Simulation summary

the reaction Ru(CH2CHCHCH2)(CO)3* → Ru(CH2CHCHCH)(CO)3* + H* on Ru(0001) precovered with 7.5 NH per nm², 1.59 nm² cell
functional: harmonic transition-state theory on r2SCAN+rVV10//rev-vdW-DF2
remark: the same calculation in rev-vdW-DF2 missed its lab check on clean surfaces' barriers; a ligand is bound by another atom than usual; the layer has a lower arrangement that the search missed; may be too fast, as any rise to the separated fragments isn't counted
decadic logarithm of the forward rate coefficient in s⁻¹ at 200 °C: 10.4
decadic logarithm of the forward rate coefficient in s⁻¹ at 300 °C: 10.8
decadic logarithm of the forward rate coefficient in s⁻¹ at 400 °C: 11.1

elementary step HI_ad → H_ad + I_ad on the Mo(110) surface in the presence of 1.7 coadsorbed C6H6 per nm², slab cell with a surface area of 1.75 nm²
functional: harmonic transition-state theory on optB88-vdW//rev-vdW-DF2
remark: the same calculation in rev-vdW-DF2 missed its lab check on clean surfaces' barriers
decadic logarithm of the forward rate coefficient in s⁻¹ at 200 °C: 12.8
decadic logarithm of the forward rate coefficient in s⁻¹ at 300 °C: 12.8
decadic logarithm of the forward rate coefficient in s⁻¹ at 400 °C: 12.8
log10 of the site-normalized backward rate constant in s⁻¹ at unit coverages, 300 °C: -8.3

reaction RhO(MeCp)* → Rh(MeCp)* + O* on Rh(100)
functional: harmonic transition-state theory on r2SCAN+rVV10//rev-vdW-DF2
remark: the same calculation in rev-vdW-DF2 missed its lab check on barriers; a bond is so stretched that an adsorbate may be little more than its pieces
decadic logarithm of the forward rate coefficient in s⁻¹ at 200 °C: 9.2
decadic logarithm of the forward rate coefficient in s⁻¹ at 300 °C: 9.8
decadic logarithm of the forward rate coefficient in s⁻¹ at 400 °C: 10.2

dissociation of adsorbed Ir(CH2CHCH2)3 into adsorbed Ir(CH2CHCH2)2(CH2CHCH) and H on NH-precovered Ir(111) (5.6 NH per nm²), slab cell with a surface area of 1.61 nm²
functional: harmonic transition-state theory on RPBE//rev-vdW-DF2
remark: the layer has a lower arrangement that the search missed; the search may have missed a lower arrangement of the layer; may be too fast, as any rise to the separated fragments isn't counted; the reactant is unbound in this method, so this means little
decadic logarithm of the forward rate coefficient in s⁻¹ at 200 °C: 0.8
decadic logarithm of the forward rate coefficient in s⁻¹ at 300 °C: 2.9
decadic logarithm of the forward rate coefficient in s⁻¹ at 400 °C: 4.4